rVV10 run on HfZrPtSe6 (P3m1) (remark: without LO-TO splitting) finished: highest Γ-point phonon frequency = 246 cm-1
r2SCAN+D3(BJ) run on Au2MgSiO4 (C2/m) (remark: without LO-TO splitting) finished: highest Γ-point phonon frequency = 750 cm-1
r²SCAN run on SrCa4CdSe6 (C2/m), -2.4% equibiaxial strain in (010) (remark: without LO-TO splitting) finished: highest Γ-point phonon frequency = 242 cm-1
rVV10 run on TiAs2S6 (R3), +1.5% biaxial strain in the (0001) plane (remark: without LO-TO splitting) finished: highest Γ-point phonon frequency = 361 cm-1
HSE run on cubic tantalum monocarbide, -0.5% equibiaxial strain in (110) (remark: without LO-TO splitting) finished: highest Γ-point phonon frequency = 588 cm-1
SevenNet-0 (machine-learned potential) run on TaTi3C2N2 (P4/mmm) (remark: without LO-TO splitting) finished: highest Γ-point phonon frequency = 562 cm-1
rev-vdW-DF2 run on HfWS2Te2 (P-6m2) (remark: without LO-TO splitting) finished: highest Γ-point phonon frequency = 365 cm-1
GGA-PBEsol run on Sc3RuAg2 (P4/mmm), +2% uniaxial strain along [001], other dimensions held (remark: without LO-TO splitting) finished: highest Γ-point phonon frequency = 283 cm-1
SevenNet-0 (machine-learned potential) run on ReIn (P6/mmm) (remark: without LO-TO splitting) finished: highest Γ-point phonon frequency = 163 cm-1
MACE-MPA-0 (machine-learned potential) run on Ag2P2O7 (C2/m), shear strain of +3.38% between the [001] and [010] directions (remark: without LO-TO splitting) finished: highest Γ-point phonon frequency = 988 cm-1
PET-MAD-S 1.6 (machine-learned potential) run on Cd2Pb2STe3 (P3m1), keeping the Cd2Hg2STe3 lattice (remark: without LO-TO splitting) finished: highest Γ-point phonon frequency = 263 cm-1
PET-OMat-S (machine-learned potential) run on Rb4Li2BiSb (Amm2) (remark: without LO-TO splitting) finished: highest Γ-point phonon frequency = 409 cm-1
PET-OMat-S (machine-learned potential) run on Hf4ZrRh (P4/mmm) (remark: without LO-TO splitting) finished: highest Γ-point phonon frequency = 150 cm-1
GGA-PBEsol run on Pd3Ag (Pm-3m), -2.25% (001) biaxial strain, out-of-plane dimension fixed (remark: without LO-TO splitting) finished: highest Γ-point phonon frequency = 246 cm-1
CHGNet 0.3.0 (machine-learned potential) run on Ag3PS4 (Pmn21) (remark: without LO-TO splitting) finished: highest Γ-point phonon frequency = 387 cm-1
r²SCAN run on YNi3Cu2 (P6/mmm), +1.5% equibiaxial strain in (0001) (remark: without LO-TO splitting) finished: highest Γ-point phonon frequency = 312 cm-1
rVV10 run on Ti3Te2 (I4/mmm) (remark: without LO-TO splitting) finished: highest Γ-point phonon frequency = 277 cm-1
PET-MAD-S 1.6 (machine-learned potential) run on MgAg2SnSe4 (I-4) (remark: without LO-TO splitting) finished: highest Γ-point phonon frequency = 281 cm-1
GAM run on Na2TlNbO4 (I-42m) (remark: without LO-TO splitting) finished: highest Γ-point phonon frequency = 767 cm-1
GGA-PBEsol run on Ca2CdSnN (P4/mmm) (remark: without LO-TO splitting) finished: highest Γ-point phonon frequency = 385 cm-1
SevenNet-0 (machine-learned potential) run on Ba2CuAuO4 (P4/mmm), -2% equibiaxial strain in (100) (remark: without LO-TO splitting) finished: highest Γ-point phonon frequency = 578 cm-1
PET-OMAD-S (machine-learned potential) run on CuAu (Pmma) (remark: without LO-TO splitting) finished: highest Γ-point phonon frequency = 194 cm-1
SevenNet-l3i5+D3(BJ) (machine-learned potential) run on Ga4NAs2Sb (I-4) (remark: without LO-TO splitting) finished: highest Γ-point phonon frequency = 270 cm-1
GGA-PBEsol run on SrPbF6 (R-3) (remark: without LO-TO splitting) finished: highest Γ-point phonon frequency = 541 cm-1